DFT results

3-layer stack of InSe in AbbA BccB AbbA stacking, stacking read from the bottom up, capitals denote anions, doped in a symmetric double-gate geometry, carrier temperature 300 K, ions clamped, steps taken as upper minus lower vacuum after extrapolating each to halfway between the outermost atomic planes; rev-vdW-DF2 (remark: the same calculation in r2SCAN+rVV10 missed its lab check); step in electrostatic potential with 3×10¹³ excess electrons per cm² 0.0 mV
a 3-layer stack of WSe2 in AbA CaC AbA stacking, sites lettered from the bottom, anions in capitals, doped by two symmetric gates, carriers at 300 K, atoms held fixed, steps are vacuum above minus below, each extrapolated to the plane midway between the outermost atoms; r²SCAN+rVV10 (remark: this method missed its lab check); step in electrostatic potential with 3×10¹³ excess electrons per cm² 0.0 mV
monolayer WS2 on monolayer MoS2 in the antiparallel AbA CbC configuration, sites lettered from the bottom, anions in capitals, strained to a common lattice, doped by two symmetric gates, carriers at 300 K, atoms held fixed, steps are vacuum above minus below, each extrapolated to the plane midway between the outermost atoms; rev-vdW-DF2 (remark: the same calculation in r2SCAN+rVV10 missed its lab check); step in electrostatic potential with 3×10¹³ excess electrons per cm² 199.8 mV
AbA BcB-stacked MoS2 bilayer at 0° twist, stacking read from the bottom up, capitals denote anions, doped in a symmetric double-gate geometry, carrier temperature 300 K, ions clamped, steps taken as upper minus lower vacuum after extrapolating each to halfway between the outermost atomic planes; rev-vdW-DF2 with spin-orbit coupling (remark: the same calculation in r2SCAN+rVV10 missed its lab check); step in electrostatic potential with 3×10¹³ excess electrons per cm² -22.4 mV
a 4-layer stack of H-MoTe2 in AbA BcB AbA BcB stacking, sites lettered from the bottom, anions in capitals, doped by two symmetric gates, carriers at 300 K, atoms held fixed, steps are vacuum above minus below, each extrapolated to the plane midway between the outermost atoms; r²SCAN+rVV10 (remark: this method missed its lab check); step in electrostatic potential with 3×10¹³ excess electrons per cm² -21.6 mV